cubic Y2O3 (Ia-3), Hf on Y's site next to interstitial H, charge -1, spin 1/2, on the Y site with 6 O at a mean 2.28 Å, about C1 symmetry, nucleus: Y with 6 O at 2.24 to 2.39 Å, 3.81 Å from the atom with the most spin
functional: HSE06
remark: hardly checked against measurements for such a metal; the orbital term is left out, and may be large; the isotropic part lacks core polarization
isotropic ⁸⁹Y hyperfine coupling a: -21.9 MHz
axial ⁸⁹Y hyperfine coupling b (A∥ = a + 2b): -2.68 MHz

orthorhombic hafnia (Pca21), nearest-neighbor Y_Hf–F_O pair, charge +1, spin 1/2, on the O site with 3 Hf at a mean 2.10 Å, about C1 symmetry, nucleus: Y with 6 O at 2.19 to 2.36 Å and 1 F at 2.20 Å, part of the defect, 2.36 Å from the atom with the most spin
functional: DD-PBE0 on HSE06 geometries
remark: the electron may be partly the host's own; the isotropic part lacks core polarization
isotropic ⁸⁹Y hyperfine coupling a: 1.75 MHz
axial ⁸⁹Y hyperfine coupling b (A∥ = a + 2b): -0.53 MHz

HZO (Pc), nearest-neighbor Y_Zr–Ta_Hf pair, polar orthorhombic phase, Hf and Zr in alternate (001) planes, charge +1, spin 1/2, about C1 symmetry, nucleus: Y with 8 O at 2.19 to 3.02 Å, part of the defect, 2.38 Å from the atom with the most spin
functional: DD-PBE0 on HSE06 geometries
remark: a lower, rearranged state exists; the isotropic part lacks core polarization
isotropic ⁸⁹Y hyperfine coupling a: 1.30 MHz
axial ⁸⁹Y hyperfine coupling b (A∥ = a + 2b): -0.55 MHz

w-aluminum nitride, nearest-neighbor Y_Al–Ca_Al pair, charge +1, spin 1, about Cs symmetry, nucleus: Y with 5 N at 2.13 to 2.96 Å, part of the defect, 4.67 Å from the atom with the most spin
functional: HSE06
remark: the isotropic part lacks core polarization
isotropic ⁸⁹Y hyperfine coupling a: 0.14 MHz
axial ⁸⁹Y hyperfine coupling b (A∥ = a + 2b): -0.06 MHz